Simulation summary

| Formula | Symmetry | Method | V/N [Å³ per atom] |
|---|---|---|---|
| GeLa<sub>6</sub>Rb<sub>2</sub>SnTe<sub>6</sub> | Fm-3m, no. 225 | r2SCAN+rVV10 | 35.5 |
| O<sub>5</sub>Sn<sub>3</sub>V | P2<sub>1</sub>/c, no. 14 | r2SCAN+U+rVV10 | 15.5 |
| Au<sub>4</sub>La<sub>2</sub>O<sub>2</sub>Ti | Cmce, no. 64 | DFT-r2SCAN | 20.1 |
| CaGe<sub>2</sub>Mg | P2<sub>1</sub>/c, no. 14 | DFT-r2SCAN | 22.2 |
| Ba2FeCrO5 | Imma | r2SCAN+U | 14.4 |
| MnNiTe<sub>3</sub> | P3m1, no. 156 | r2SCAN+rVV10 | 23.0 |
| F<sub>4</sub>GeZn | P2<sub>1</sub>/c, no. 14 | DFT-r2SCAN | 15.5 |
| MnRh<sub>3</sub>Sb<sub>4</sub> | Pmc2<sub>1</sub>, no. 26 | r2SCAN+rVV10 | 19.7 |